First-principles data

When TiMnIrSn (F-43m) is calculated with SCAN, the V/N is 14.7 Å³/atom. When cubic Au3Ta (Fm-3m) is calculated with PBEsol, the calculated band gap Eg is 0.00 eV. We ran rev-vdW-DF2 on AlTe (C2/m) (remark: doubtful) and found that its average electron effective mass is 0.43 m_0. We ran r²SCAN on monoclinic CdZnMg4O6 (C2) and found that its heat of formation is -2.44 eV/atom. When orthorhombic Cd5Zn3K2P2As4 (Fmm2) is calculated with PBEsol, the heat of formation is -0.19 eV/atom. We ran vdW-DF2 on monoclinic CuNi3Co4 (P2/m) and found that its total magnetic moment per atom is 1.04 μ_B/atom. In experiments on unstrained ZnCu2GeSe4 (tetragonal), the band gap is 1.63 eV. We ran HISS+SOC on stannite ZnCu2GeSe4 (I-42m) (+3% uniaxial strain along [110]) and found that its calculated band gap Eg is 1.21 eV. We ran PBEsol on Ti5Se4 (I4/m) and found that its B0 is 94 GPa. We ran HSE06 on rhombohedral Pd4MgO8 (R-3m) and found that its calculated band gap Eg is 0.00 eV. When C4O2Te4 (P21/c) is calculated with HSE06+D3, the calculated Eg (direct) is 2.341 eV and the reciprocal of the direction-averaged inverse hole effective mass is 1.227 m_0. We ran MACE-MPA-0 (machine-learned potential) on monoclinic UCs2O2Br4 (C2/m) and found that its heat of formation is -2.25 eV/atom. We ran GFN1-xTB (tight binding) on tetragonal HgPb3Te4 (P4/mmm) (at 6 GPa) and found that its V/N is 27.8 Å³/atom.